Computed values

CsTl2NbTe4 [I-42m], (100) surface, 12.3 Å film / DFT-r2SCAN / IP: 5.3 eV
tetragonal Ba₄AgZn [P4/mmm, #123], cadmium dopant on a zinc site, 1/4 substitution / DFT-r2SCAN / cell length a: 4.166 Å / unit-cell parameter c: 15.27 Å / doped-site bond distance d_avg, averaged over the 8 nearest neighbours: 3.559 Å / volume change per atom: 1.109 %